First-principles data

Q: What does rev-vdW-DF2 give for Mo(CH3NCH2)(N(CH3)2)3 adsorbed on Si-terminated Mo3Si(110)?
A: The shortest bond from adsorbate Mo to surface Mo is 2.49 Å, the shortest bond from adsorbate Mo to surface Si is 2.72 Å, the shortest bond from adsorbate C to surface Mo is 2.34 Å, the shortest bond from adsorbate N to surface Si is 1.76 Å, the Mo-C bond length within the adsorbate is 2.51 Å and the longest C-N bond length within the adsorbate is 1.48 Å.